Task: estimate the harmonic transition-state theory on rev-vdW-DF2 result for SiH3CH3* splitting into CH3* and SiH3* on the (112) facet of tetragonal MoSi2, Si-terminated, with 5.6 I per nm² preadsorbed (supercell area of 1.24 nm²) (remark: this method missed its lab check on clean surfaces' barriers; the barrier may be far too high, as the path may not begin at the reactant's lowest pose; the surface itself rearranges; the layer rearranges into a higher form than its reference, and a lower one may exist; the search may have missed a lower arrangement of the layer).
Answer: log10(reaction probability per collision from the gas) at 300 °C, site blocking by the layer ignored -21.1

Q: What does r²SCAN+rVV10 give for Si:Hf0.25Zr0.75O2 in the antipolar Pbca phase, 6.25 cation% Si (zero stress, one Zr23Hf7Si2O64 special quasirandom structure (SQS)) (remark: not checked against measurements; a more distorted form of the stress-free polar phase is lower)?
A: The relative energy with respect to the ferroelectric Pca2_1 phase is 17.9 meV per formula unit.

Task: estimate the harmonic transition-state theory on rev-vdW-DF2 result for the decomposition of *CHC to *CH and *C on N-modified Ir(111) (N adatom coverage 5.8 nm⁻²) (supercell area of 1.03 nm²) (remark: this method missed its lab check on clean surfaces' barriers; the layer rearranges into a higher form than its reference, and a lower one may exist).
Answer: log10 k_fwd (s⁻¹) at 200 °C -0.9, log10 k_fwd (s⁻¹) at 300 °C 1.5 and log10 k_fwd (s⁻¹) at 400 °C 3.1

Task: estimate the PBEsol on HSE06 geometries result for Be_Al–V_Al in aluminium nitride (AlN) (charge -1, spin 3/2, about Cs symmetry, nucleus: Be with 4 N at 1.76 to 1.83 Å, part of the defect, 1.76 Å from the atom with the most spin) (remark: a state with opposed spins is lower; the ground state is unsure).
Answer: ⁹Be isotropic hyperfine interaction constant a 1.09 MHz, ⁹Be dipolar HFC constant A_dip (A∥ = A_iso + 2A_dip) -0.30 MHz, ⁹Be quadrupole coupling constant -0.20 MHz and atomic spin population (Voronoi partitioning) -0.002 electrons

Task: estimate the rev-vdW-DF2 result for Si2H6 on Si-terminated HfSi(210) (b < c < a setting) (remark: this method missed its lab check; an adsorbate has partly split).
Answer: binding energy to the surface (negative if bound) -2.05 eV and formation energy relative to SiH4(g) and H2(g) -1.94 eV

Q: What does HSE06 ΔSCF on r²SCAN geometries give for S_O–S_O in monoclinic hafnium(IV) oxide (space group #14) (charge +2, on the O site with 3 Hf at 2.04 to 2.14 Å, atom: S with 1 S at 2.07 Å and 5 Hf at 2.42 to 3.32 Å, part of the defect) (remark: such values missed their lab check, which had only other elements)?
A: The S 2p BE shift referenced to the sulfur-on-oxygen defect with charge 0 is 2.53 eV.

Task: estimate the r2SCAN result for interfacial Ni in Mo(110)/bcc Ta(110) matched in a coincidence cell (1 solute per 0.63 nm², 9:8 surface unit cell match, twist angle 19.5°, Ta strain 1.1% and 1.1%) (remark: not checked against measurements; an idealized interface, with no sites tried inside the Ta; an atom of the conductor has entered the other material).
Answer: E_seg^FS (solute on the Ta fracture surface vs. substitutional in bulk Mo, negative if bound) -2.18 eV

Q: What does HISS give for C on Si's site next to interstitial Cr in diamond cubic Si (space group Fd-3m) (net spin 5 μB at charge +1 and 4 μB at charge 0, in a metastable form at charge 0) (remark: the pair isn't bound at some charges; a lower electronic state isn't ruled out; such values missed their lab check)?
A: The vertical optical ionization energy, electron to the conduction band, initial charge state 0 is 0.08 eV and the vertical photoluminescence energy for hole capture at charge 0 is 1.34 eV.